DFT results

clean (110) face of AlSb, neutral Si atom on Al's site, 1.61 nm² simulation cell by RPBE//r2SCAN+rVV10 (remark: r2SCAN+rVV10 missed its lab check; its electronic state is in doubt) -> 6th-to-2nd-layer segregation energy, negative when segregation is favoured -0.32 eV